Simulation summary

Within r2SCAN molecular dynamics, the N primary knock-on atom (PKA) in aluminum nitride (P63mc) (wurtzite structure, bonded to 4 Al, 192-atom cell at 0 K, kicked about 3° off [0001], 69° from pointing at a bonded neighbour, on a line that passes 0.2 Å from the Al atom 3.1 Å ahead, one trajectory after a recoil of 74 eV) is found to have a distance of the struck atom from its site (at 2.47 fs) of 0.78 Å, a distance of the struck atom from its site (at 3.54 fs) of 1.11 Å, a distance of the struck atom from its site (at 5.37 fs) of 1.65 Å, a distance of the struck atom from its site (at 7.75 fs) of 2.20 Å, a distance of the struck atom from its site (at 11.95 fs) of 2.13 Å and a distance of the struck atom from its site (at 17.16 fs) of 1.95 Å.
MoSe2 (2H polytype, P63/mmc) containing 5.0×10²⁰ P atoms per cm³ on 1.56% of its Se lattice sites (bulk layered crystal, periodic array of neutral dopants, at the undoped r2SCAN+rVV10 lattice, no spin-orbit coupling) was studied in LAK on r2SCAN+rVV10 geometries (remark: not checked against measurements), where its energy of the conduction valley at 0.25 of the way from K to H relative to the band edge (undoped host) equals 0.172 eV, its change on doping in the energy of the conduction valley at 0.25 of the way from K to H relative to the band edge equals -0.015 eV, its depth of the valence valley at K below the valence band edge (undoped host) equals 0.315 eV and its change on doping in the depth of the valence valley at K below the valence band edge equals 0.033 eV.
An O atom (bonded to 1 In, 1 Ga and 1 Zn at 1.82 to 2.06 Å) in non-crystalline InGaZnO4 formed by cooling at 270 kelvin per picosecond (defect-free, quenched sample 3) was studied in HSE06 on r2SCAN geometries (remark: such values missed their lab check; a learned potential made the glass), where its quadrupole coupling C_Q of ¹⁷O equals -5.06 MHz.
the elementary step CH2C* + * → CHC* + H* on NbSi2(10-12) with Si termination was studied in rev-vdW-DF2 (remark: this method missed its lab check), where its activation barrier from the adsorbed reactant equals 0.73 eV.
Within HSE06-D3(BJ)//r2SCAN+rVV10, the reaction [C2H3O2]* + Ru(tmm)(CO)3 → [C2H3O2]Ru(tmm)(CO)2* + CO (Ru(tmm)(CO)3 = tricarbonyl(trimethylenemethane)ruthenium) at a full inhibitor layer of acetic acid (bound by AcOH + OH* → C2H3O2* + H2O; 4.5 per nm²), less one molecule per cell, on m-ZrO2(-111) hydroxylated with 4.5 bridging OH nm⁻² (1.33 nm² cell) (remark: not checked against measurements; an unconfirmed saddle) is found to have a transition-state energy (relative to the separated reactants) of 1.14 eV and an activation barrier (from the adsorbed state) of 2.15 eV.
an unsupported 8-cation-layer HfO2 (011) slab cleaved from the monoclinic P21/c phase (with 3 HCl taken up on each face per 37 Å² cell) was studied in PBEsol on r2SCAN+rVV10 geometries (remark: not checked against measurements; some molecules are loosely bound and turn easily; sensitive to the arrangement of H), where its magnitude of the difference between its faces' vacuum levels equals 0.00 eV.
Within ωB97M-V//ωB97X-D3(BJ), the gas-phase dissociative ionization e⁻ + Ta(NMe2)4 → Ta(NMe2)3⁺ + NMe2 + 2 e⁻ (remark: not checked against measurements) is found to have a thermochemical threshold energy at 0 K of 8.61 eV.
RuCp2 adsorbed on bare β-Ga2O3(010) (coverage 0.73 per nm², intact) was studied in rev-vdW-DF2//r2SCAN+rVV10 (remark: not checked against measurements; the surface is metastable, as it has a lower form), where its adsorption energy (negative if bound) equals -0.98 eV.